{"compound": "Al₂GaPAs₂", "space_group": "P1, #1", "method": "PBE+D3", "remark": "doubtful", "average electron effective mass [m₀]": 0.33}
{"compound": "BiSbSe₂Te", "space_group": "R3m, #160", "system": "two-dimensional (2D) nanosheet, layer number N = 1", "method": "r2SCAN+rVV10", "average electron effective mass [m₀]": 0.11}
{"compound": "Cs₂PbGeI₄Br₂", "space_group": "I4/mmm, #139", "method": "DFT-PBE", "average electron effective mass [m₀]": 0.09}
{"compound": "beta-gallium(II) selenide", "system": "two-dimensional (2D) nanosheet, layer number N = 1", "method": "PBE+D3(BJ)", "average electron effective mass [m₀]": 0.15}
{"compound": "MnSnCl₆", "space_group": "R3, #146", "method": "rev-vdW-DF2", "average electron effective mass [m₀]": 1.13}
{"compound": "Ti₂SnO₆", "space_group": "C222, #21", "method": "DFT-r2SCAN", "average electron effective mass [m₀]": 1.40}
{"compound": "Rb₄F₂BrCl", "space_group": "P4/m, #83", "method": "DFT-PBEsol", "average electron effective mass [m₀]": 0.42}
{"compound": "In₆AlGaN₈", "space_group": "Cm, #8", "method": "MS2", "average electron effective mass [m₀]": 0.04}